Calculated properties

PET-MAD-S 1.6 (machine-learned potential) run on Zr2Sn2SSe7, sheet, +1.2% uniaxial strain in its plane, at right angles to a shortest lattice vector finished: E(ε) − E(0) = 0.925 meV/atom, 2D uniaxial stress σ (positive in tension) = 0.599 N/m
CHGNet 0.3.0 (machine-learned potential) run on Rb2PtS2 (Immm, #71), -2.4% axial strain in the [100] direction finished: E(ε) − E(0) = 2.888 meV/atom, uniaxial stress (+ tensile, − compressive) = -1.179 GPa
PET-OMat-S (machine-learned potential) run on zirconium dioxide (Pca2_1, #29), (100) plane strained biaxially by -3.6%, remaining dimensions unchanged finished: E(ε) − E(0) = 43.98 meV/atom, mean in-plane stress σ∥ (positive = tensile) = -16.76 GPa
rev-vdW-DF2 run on ScGe2SbTe5 (P3m1, #156), +3.6% axial strain in the [11-20] direction finished: E(ε) − E(0) = 6.763 meV/atom, uniaxial stress (+ tensile, − compressive) = 2.064 GPa